{"compound": "YCo2B2", "space_group": "I4/mmm, No. 139", "method": "r2SCAN", "ρ_calc [g/cc]": 6.45, "E_hull (compound itself excluded from the hull) [meV atom⁻¹]": -48, "cohesive energy Ec [eV/atom]": 5.70, "total DOS at the Fermi energy [per eV per atom]": 0.30}
{"compound": "Sc4GeTe3", "space_group": "Cmmm, No. 65", "method": "r2SCAN+rVV10", "ρ_calc [g/cc]": 5.45, "E_hull (compound itself excluded from the hull) [meV atom⁻¹]": 13, "cohesive energy Ec [eV/atom]": 4.84, "total DOS at the Fermi energy [per eV per atom]": 0.48}